First-principles data

1. clean Si(100)-p(2×2) surface with asymmetric dimers, surface Si atom (bonded to 3 Si, and to Cl of the adsorbate; 0.3 Å below the adsorbate-free surface's top heavy atom) beside reacted SiH2Cl2 (split into ClH2Si (on Si) and Cl (on Si)), at a coverage of 0.85/nm²: r²SCAN+rVV10 (remark: other products may be lower) shortest Si–Si bond 2.36 Å, longest Si-Si bond distance 2.41 Å, Si–Cl bond length to the adsorbate 2.08 Å